Computed values

With HSE06, we obtain for Ag₂HgSiSe₄ [I4̄] a magnetization M of 0.0 Bohr magnetons per atom. Calculations on Bi₂ZnO₅ [Pbca] with r2SCAN yield a magnetization M of 0.0 Bohr magnetons per atom. With HSE06, we obtain for GaV3O8 [Cm] a magnetization M of 0.0 Bohr magnetons per atom. With r2SCAN, we obtain for KIO2F2 [Pca21] a magnetization M of 0.0 Bohr magnetons per atom. Calculations on Hf3TiC4 [R-3m] with r2SCAN yield a magnetization M of 0.0 Bohr magnetons per atom. With r2SCAN+rVV10, we obtain for CaPo [Fm-3m] a magnetization M of 0.0 Bohr magnetons per atom. Calculations on BaB₂Se₆ [Cmce] with HSE06+D3 yield a magnetization M of 0.0 Bohr magnetons per atom. Calculations on fresnoite-type Ba₂VSi₂O₈ with r2SCAN+U (remark: the magnetic order is undecided) yield a magnetization M of 0.0 Bohr magnetons per atom. Calculations on Fe₂NiB [I4̄] with r2SCAN yield a magnetization M of 1.4 Bohr magnetons per atom. With r2SCAN+rVV10, we obtain for AgSn₂As₃ [Cc] a magnetization M of 0.0 Bohr magnetons per atom. Calculations on CsCl-type MgPd [Pm-3m] with r2SCAN yield a magnetization M of 0.0 Bohr magnetons per atom. With r2SCAN, we obtain for AgRh₂S₄ [Fd3̄m] a magnetization M of 0.0 Bohr magnetons per atom. Calculations on Mn₃Ni [I4/mmm] with r2SCAN yield a magnetization M of 1.0 Bohr magnetons per atom. With r2SCAN, we obtain for InAsO₃ [Pnma] a magnetization M of 0.0 Bohr magnetons per atom. Calculations on Ca3V2O8 [C2/m] with r2SCAN yield a magnetization M of 0.0 Bohr magnetons per atom. Calculations on Nb₂InC MAX phase with r2SCAN yield a magnetization M of 0.0 Bohr magnetons per atom.